| Compound | Space group | Method | Remark | Result |
|---|---|---|---|---|
| Ag3Zr2F14 | P-1 | r2SCAN | without LO-TO splitting | highest phonon wavenumber at q = 0 (without LO–TO splitting) 613 cm^-1 |
| stannite CuZn2InSe4 | - | r2SCAN | signs depend on the cell's orientation | Pockels tensor component r63 (electronic part) -1.65 pm/V; Pockels tensor component r41 (electronic part) -1.71 pm/V |